DFT results

Compound, Space group, Method, Remark, Formation energy from the elements [eV/atom], observed
GaAlIn2SbAs3, "Pmm2, No. 25", OFR2, -, -0.32, -
WNb2S2Se4, "P3m1, No. 156", r2SCAN+rVV10, -, -0.84, -
BaInCu2, R3m, DFT-r2SCAN, -, -0.17, -
TaPtCu4 intermetallic, "F-43m, No. 216", MS1, -, -0.21, -
PdIn2, I4/mcm, BLYP, -, -0.33, -
CsRbNa2TiTe4, "P2, No. 3", DFT-r2SCAN, -, -1.13, -
Ni2In-type dimagnesium stannide, -, DFT (LDA), -, -0.01, "Mg2Sn (antifluorite, Fm-3m): formation enthalpy -76.57 kJ/mol (300 K)"
magnesium lanthanum zirconium oxide MgLa2ZrO6, "R3, No. 146", DFT-r2SCAN, doubtful, -3.58, -